crystal & case & method & remark & result \\
\hline
bare monoclinic HfO2(-111) & Cl atom (bonded to Mo, and to Hf of the surface; Cl-Mo 2.60 Å, Cl-surface Hf 2.65 Å) of intact adsorbed MoOCl4, coverage 0.76 per nm² & r2SCAN on r2SCAN+rVV10 geometries & - & ground-state partial charge on Cl from Bader analysis -0.64 e; Bader charge on Cl in the core-hole state, including the charge of the hole 0.03 e; Bader electron gain ΔN of the adsorbate in response to core ionization (overestimates the transferred charge) 0.18 \\
Ge(100)-(2×1), with one H on each dimer atom & etch step Br2(g) → Br (held as an anion, near the surface but with no covalent bond to it) + Br (on a further Ge and a further Ge), with the surface's Ge-Ge parted (the first reaction of Br2 near the Ge-Ge back bond of (*Ge)2GeBr2; once the site has reacted with 1 HBr), 1.28 nm² cell & r2SCAN+rVV10 & - & zero-point energy term ΔZPE in the reaction barrier from the adsorbed state 0.00 eV; zero-point energy correction to the TS energy with respect to the isolated reactants 0.01 eV; ΔZPE for reactant adsorption 0.01 eV; ZPE correction to the reaction energy (separated reactants → product) 0.02 eV \\
regular Al-O bond in the near-interface region of Al2O3 on the (001) surface of Ge & 0.9 Å into the amorphous Al2O3 from interface 1, the upper (001) face of Ge against Al2O3, total charge 0, reaction: Al-O + H2O → Al-OH + H-O & HISS & one path at one site in one model; an end point may not be fully relaxed; the path dips below its start; not checked against measurements & energy of the initial state with respect to the neutral site plus free H2O -0.18 eV \\
amorphous In-Ga oxide (In:Ga = 1:5) & Ga atom (bonded to 4 O at 1.82 to 1.95 Å), defect-free, quenched sample 4 & LAK on r2SCAN geometries & such values missed their lab check; a learned potential made the glass & C_Q (e²qQ/h) of ⁷¹Ga 26.9 MHz \\